Calculated properties

DFT-r2SCAN predicts that Y4AlSb (space group F-43m) has a mean Y Bader volume of 22.8 Å3, a mean Al Bader volume of 38.3 Å3 and a mean Sb Bader volume of 40.8 Å3.
DFT-r2SCAN gives NaSrPt6B2 (space group P6/mmm) a mean Na Bader volume of 7.8 Å3, a mean Sr Bader volume of 15.6 Å3, a mean Pt Bader volume of 19.7 Å3 and a mean B Bader volume of 6.0 Å3.
DFT-r2SCAN gives TlSO3Cl (space group R-3m) a mean Tl Bader volume of 29.6 Å3, a mean S Bader volume of 5.0 Å3, a mean Cl Bader volume of 25.4 Å3 and a mean O Bader volume of 17.4 Å3.
DFT-r2SCAN gives Ni2Sb3 (space group R-3c) a mean Ni Bader volume of 13.4 Å3 and a mean Sb Bader volume of 23.9 Å3.
DFT-r2SCAN predicts that Ga4Se3 (space group Pnnm) has a mean Ga Bader volume of 18.7 Å3 and a mean Se Bader volume of 29.5 Å3.
DFT-r2SCAN predicts that La2Ni2Zn (space group C2/c) has a mean La Bader volume of 22.9 Å3, a mean Ni Bader volume of 18.3 Å3 and a mean Zn Bader volume of 19.5 Å3.
r2SCAN+U gives Rh2O3(II)-type Fe2O3 (space group Pbcn, #60) a mean Fe Bader volume of 7.7 Å3 and a mean O Bader volume of 11.3 Å3.
r2SCAN+U gives MgFeVO4 (space group P41, #76) a mean Mg Bader volume of 5.3 Å3, a mean Fe Bader volume of 7.6 Å3, a mean V Bader volume of 7.7 Å3 and a mean O Bader volume of 13.7 Å3.
DFT-r2SCAN predicts that Ag3TiF8 (space group C222) has a mean Ag Bader volume of 19.8 Å3, a mean Ti Bader volume of 6.5 Å3 and a mean F Bader volume of 15.3 Å3.
DFT-r2SCAN predicts that Ca2B6O11 (space group P21/c, #14) has a mean Ca Bader volume of 11.9 Å3, a mean B Bader volume of 1.3 Å3 and a mean O Bader volume of 13.9 Å3.
r2SCAN+U predicts that PaGeMoO6 (space group P-31c) has a mean Pa Bader volume of 15.6 Å3, a mean Ge Bader volume of 6.2 Å3, a mean Mo Bader volume of 13.1 Å3 and a mean O Bader volume of 12.2 Å3.
DFT-r2SCAN predicts that Ba3Pa2As2O5 (space group I4/mmm, #139) has a mean Ba Bader volume of 27.0 Å3, a mean Pa Bader volume of 17.6 Å3, a mean As Bader volume of 38.4 Å3 and a mean O Bader volume of 16.0 Å3.
DFT-r2SCAN gives ZnGa6Al (space group Amm2, #38) a mean Zn Bader volume of 16.5 Å3, a mean Ga Bader volume of 18.4 Å3 and a mean Al Bader volume of 13.7 Å3.
DFT-r2SCAN gives KLuS2 (space group R-3m, #166) a mean K Bader volume of 20.7 Å3, a mean Lu Bader volume of 13.9 Å3 and a mean S Bader volume of 32.1 Å3.
DFT-r2SCAN predicts that SrPdSi (space group P213, #198) has a mean Sr Bader volume of 20.0 Å3, a mean Pd Bader volume of 27.8 Å3 and a mean Si Bader volume of 21.7 Å3.
DFT-r2SCAN predicts that ordered Na1.5Li0.5Se (space group P-4m2, #115) has a mean Na Bader volume of 10.2 Å3, a mean Li Bader volume of 4.5 Å3 and a mean Se Bader volume of 54.8 Å3.
DFT-r2SCAN gives TlH2F3 (space group C2/c) a mean Tl Bader volume of 27.6 Å3, a mean H Bader volume of 0.9 Å3 and a mean F Bader volume of 16.0 Å3.
r2SCAN+U gives Cr3B7O13Cl (space group F-43c) a mean Cr Bader volume of 11.6 Å3, a mean B Bader volume of 1.1 Å3, a mean O Bader volume of 11.6 Å3 and a mean Cl Bader volume of 28.8 Å3.
r2SCAN+rVV10 predicts that C18H16FNO2 (space group P21) has a mean C Bader volume of 10.7 Å3, a mean H Bader volume of 5.6 Å3, a mean O Bader volume of 17.6 Å3, a mean N Bader volume of 13.2 Å3 and a mean F Bader volume of 16.0 Å3.
DFT-r2SCAN predicts that LiBePO4 (space group R3, #146) has a mean Li Bader volume of 3.0 Å3, a mean Be Bader volume of 1.4 Å3, a mean P Bader volume of 2.7 Å3 and a mean O Bader volume of 15.1 Å3.
r2SCAN+rVV10 predicts that LaY4Te6 (space group Cmcm) has a mean La Bader volume of 23.8 Å3, a mean Y Bader volume of 17.0 Å3 and a mean Te Bader volume of 41.7 Å3.
DFT-r2SCAN predicts that SrRhCuSb2 (space group P4/nmm, #129) has a mean Sr Bader volume of 19.1 Å3, a mean Rh Bader volume of 21.9 Å3, a mean Cu Bader volume of 16.7 Å3 and a mean Sb Bader volume of 27.0 Å3.
DFT-r2SCAN predicts that Ti3Sb2 (space group Pnma, #62) has a mean Ti Bader volume of 13.1 Å3 and a mean Sb Bader volume of 30.5 Å3.
DFT-r2SCAN predicts that Sr3CuAu (space group C2/m, #12) has a mean Sr Bader volume of 28.5 Å3, a mean Cu Bader volume of 33.6 Å3 and a mean Au Bader volume of 49.8 Å3.